Calculated properties

1. α-cristobalite SiO2(101) slab bearing 4.9 single silanols (≡Si-OH) per square nanometer of surface, band of the antisymmetric deformation of CH3 bonded to two Al (2 modes per cell) at the reacting site after the step O-SiMe3* + Al2Me6 → O-Al2Me5* + SiMe4 (earlier: SiMe3(NMe2) binds at O-H and loses NMe2 as HNMe2), computational cell 1.6 nm² in area: rev-vdW-DF2 (remark: not checked against measurements; the product may have lower forms) integrated IR absorption intensity per cell, polarised along the surface normal 0.3 km/mol
2. Ir(CH2CHCH2)(CO)2 + N2O → IrO(CH2CHCH2)(CO)2 + N2 (O transfer, gas phase): CCSD(T)//ωB97X-D3(BJ) (remark: the same calculation in ωB97M-V missed its lab check on activation energies; a far lower saddle may exist; its basis overbinds saddles with such heavy atoms, so the barrier is probably too low) relative enthalpy ΔH of the singlet TS in step 2 of 2 at 298 K (separated reactants as zero) 166.0 kJ/mol
3. cadmoselite (CdSe), Bi replacing Se (Bi_Se): r2SCAN+rVV10 with HSE06 band edges (remark: spin-orbit coupling matters here, and is left out; a charge may not be stable; this method missed its lab check) ε(3+/+) − Ev 0.27 eV, Ec − ε(3+/+) 1.31 eV
4. NH3-assisted oxidation by H2O2 in water of the Ge-Si bond in a Ge(OH)3-SiH3 cluster representing SiGe, +3 explicit H2O, [preassociated etchant] = 1 M, stepwise oxidation: PBE0-D3(BJ)/SMD//B3LYP-D4 (remark: this method missed its lab check) G(reactant complex) − G(separated reactants) at 25 °C 15.7 kJ/mol, ΔG of TS1 for Si-O bond formation at 25 °C with respect to the separate reactants 41.9 kJ/mol, Gibbs free energy of the first intermediate (bond intact) relative to the separated reactants at 25 °C 28.8 kJ/mol, free-energy change at 25 °C from the separated reactants to the second intermediate (in which the bond is broken and the site left vacant) -13.8 kJ/mol, Gibbs energy of the third transition state relative to the separated reactants (Ge-O forms, O-O breaks and 2 H transfers, 25 °C) 29.0 kJ/mol, ΔG(separated reactants → product complex) at 25 °C -414.9 kJ/mol
5. isolated slab with 8 metal-atom layers built from bulk ferroelectric Pca21 Hf0.5Zr0.5O2 in the (101) orientation, polarized along c, alternating planes of hafnium and zirconium, 2 oxygen per 37 Å² of each face exchanged for 2 fluorine apiece: r2SCAN+rVV10 (remark: not checked against measurements; it may have no barrier to the lower form; only metastable; the k-mesh can miss a band edge) surface ionization energy at the positive end of the polarization 8.57 eV, χ (P⁺ surface) 4.49 eV
6. phosphorus in-diffusion at the Mo/Si-terminated tetragonal MoSi2(110) surface, P coverage 1.9 nm⁻², inward, lowest-energy surface site → lowest-energy site at 2.15–4.3 Å depth: r2SCAN+rVV10 on rescaled rev-vdW-DF2 geometries (remark: not checked against measurements; a lower route may have been missed; the saddle leads to a state with a displaced host atom) energy barrier for the entire pathway, neglecting zero-point vibrational energy 7.54 eV
7. HfO2 (polar orthorhombic, Pca2_1) co-doped with Y on 6.25% and Gd on 6.25% of cation sites, with charge-compensating vacancies on 3.12% of the O sublattice, no applied stress, one quasirandom Hf28Y2Gd2O62 supercell, single-domain homogeneous reversal, Pbcm-mediated, O crossing from one side of the cation planes to the other: LDA (remark: the same calculation in r2SCAN+rVV10 missed its lab check; real films switch at far lower fields) intrinsic coercive field from max. dE/dP along the path, forward switching 23.5 MV/cm, ideal coercive field from the steepest point of the switching energy profile, backward 29.1 MV/cm
8. pristine Al(111) after an uptake of 4.8 Br atoms nm⁻², recoil ejection of AlBr2 from the surface, 4.764 eV outward normal kick, whole AlBr2 moiety, anchored by 1 Al-Al and 1 Al-Br back-bonds, Al 0.98 Å below the highest atom, 0.83 nm² cell, 0 K, 1 trajectory: r2SCAN molecular dynamics ΔE_pot at 268.88 fs 3.63 eV, ΔE_pot at 413.02 fs 3.02 eV